First-principles data

- tetragonal Ti3NbCu2 (space group P4mm): r²SCAN ΔEf -0.05 eV per atom